Simulation summary

Calculations on one impact of a neutral 5 eV O atom on single MoS2 sheet (incident along the normal, aimed at a point 0.1 Å from the highest Mo atom, on a line that passes 1.77 Å from S at the top and 1.80 Å from S at the top, slab at 0 K, at the moment of the greatest force on the projectile) with RPBE on r²SCAN geometries (remark: not checked against measurements; one trajectory, not a mean) yield a potential energy referenced to the undisturbed surface and a distant projectile of 2.13 eV.
Calculations on one impact of a neutral 25 eV Xe atom on clean (-111) surface of monoclinic HfO2 (incident along the normal, on a line that passes 0.80 Å from O 1.2 Å below the top and 1.59 Å from Hf 1.2 Å below the top, slab at 0 K, at the moment of the greatest force on the projectile) with r²SCAN+rVV10 on r²SCAN geometries (remark: not checked against measurements; one trajectory, not a mean) yield a potential energy referenced to the undisturbed surface and a distant projectile of 11.84 eV.
Calculations on one impact of a neutral 35 eV Ar atom on clean (0001) surface of ruthenium (incident along the normal, aimed at a point 0.1 Å from the highest Ru atom, on a line that passes 0.10 Å from Ru at the top and 1.48 Å from Ru 2.0 Å below the top, slab at 0 K, at the moment of the greatest force on the projectile) with r²SCAN+rVV10 on r²SCAN geometries (remark: not checked against measurements; one trajectory, not a mean) yield a potential energy referenced to the undisturbed surface and a distant projectile of 25.66 eV.
With PBEsol on r²SCAN geometries, we obtain for one impact of a neutral 25 eV Ne atom on freestanding 1L h-BN (incident along the normal, on a line that passes 0.71 Å from B at the top and 0.73 Å from N at the top, slab at 0 K, at the moment of the greatest force on the projectile) (remark: not checked against measurements; one trajectory, not a mean) a potential energy referenced to the undisturbed surface and a distant projectile of 12.13 eV.
Calculations on one impact of a neutral 25 eV Ar atom on Cl/Si(100)-(2×1) at 1 ML, one Cl on every dimer atom, with 3.4 per nm² of the Cl exchanged for F (incident along the normal, aimed at a point 0.1 Å from the highest Si atom, on a line that passes 0.58 Å from F 1.5 Å above the top and 0.10 Å from Si at the top, slab at 0 K, at the moment of the greatest force on the projectile) with r2SCAN meta-GGA (remark: not checked against measurements; one trajectory, not a mean) yield a potential energy referenced to the undisturbed surface and a distant projectile of 8.72 eV.
With r²SCAN+rVV10 on r²SCAN geometries, we obtain for one impact of a neutral 75 eV Ar atom on clean (110) surface of tungsten (incident along the normal, on a line that passes 0.87 Å from W at the top and 0.84 Å from W 2.1 Å below the top, slab at 0 K, at the moment of the greatest force on the projectile) (remark: not checked against measurements; one trajectory, not a mean) a potential energy referenced to the undisturbed surface and a distant projectile of 39.70 eV.
With RPBE on r²SCAN geometries, we obtain for one impact of a neutral 15 eV Ar atom on Mo(110) + 0.5 ML O (3-fold hollow, 2×1) (incident along the normal, aimed at a point 0.1 Å from the highest atom, which is O, on a line that passes 0.10 Å from O 1.1 Å above the top and 1.65 Å from Mo at the top, slab at 0 K, at the moment of the greatest force on the projectile) (remark: not checked against measurements; one trajectory, not a mean) a potential energy referenced to the undisturbed surface and a distant projectile of 7.45 eV.
With r²SCAN+rVV10 on r²SCAN geometries, we obtain for one impact of a neutral 25 eV Cl atom on Si3N4 (amorphous, with F and NH, rearranged) (incident along the normal, on a line that passes 1.77 Å from H 0.7 Å above the top and 1.30 Å from N at the top, slab at 0 K, at the moment of the greatest force on the projectile) (remark: not checked against measurements; one trajectory, not a mean; a learned potential made the glass) a potential energy referenced to the undisturbed surface and a distant projectile of 10.20 eV.
Calculations on one impact of a neutral 25 eV Ar atom on clean (100) surface of TiN (incident along the normal, on a line that passes 1.08 Å from N at the top and 1.12 Å from Ti 0.2 Å below the top, slab at 0 K, at the moment of the greatest force on the projectile) with r2SCAN meta-GGA (remark: not checked against measurements; one trajectory, not a mean) yield a potential energy referenced to the undisturbed surface and a distant projectile of 13.83 eV.
With PBEsol on r²SCAN geometries, we obtain for one impact of a neutral 25 eV Kr atom on non-crystalline SiO2 having 1.4 free OH groups per nm² of surface (incident along the normal, on a line that passes 0.34 Å from O 0.6 Å below the top and 1.46 Å from Si 1.2 Å below the top, slab at 0 K, at the moment of the greatest force on the projectile) (remark: not checked against measurements; one trajectory, not a mean; a learned potential made the glass) a potential energy referenced to the undisturbed surface and a distant projectile of 5.63 eV.
With r2SCAN meta-GGA, we obtain for one impact of a neutral 5 eV H atom on freely suspended single-layer graphene (incident along the normal, on a line that passes 1.10 Å from C at the top and 1.11 Å from C at the top, slab at 0 K, at the moment of the greatest force on the projectile) (remark: not checked against measurements; one trajectory, not a mean) a potential energy referenced to the undisturbed surface and a distant projectile of 3.40 eV.
With RPBE on r²SCAN geometries, we obtain for one impact of a neutral 15 eV Ar atom on Si0.5Ge0.5(100)-(2×1), with one Cl on each dimer atom (incident along the normal, on a line that passes 0.53 Å from Cl 2.0 Å above the top and 1.22 Å from Ge at the top, slab at 0 K, at the moment of the greatest force on the projectile) (remark: not checked against measurements; one trajectory, not a mean) a potential energy referenced to the undisturbed surface and a distant projectile of 7.80 eV.